Computed values

When Ba₅La (P4/mmm) is calculated with HISS (remark: doubtful: it relaxed to a cell whose proportions differ from the given one's by over 8%), the highest zone-center phonon frequency of the computed cell is 83.01 cm^-1.
We ran PET-MAD-S 1.6 (machine-learned potential) on Sc₄Zn₃CdSn₄ (Imm2) and found that its highest zone-center phonon frequency of the computed cell is 247.5 cm^-1.